Simulation summary

Crystal  Symmetry  Functional  Field gradient Vzz (In) [×10²¹ V/m²]  Field gradient's asymmetry (In)  Quadrupole coupling size (In) [MHz]  Highest NQR line (In) [MHz]
CmIn  P4/mmm, tetragonal  r2SCAN  -15.3  0.00  286  47.7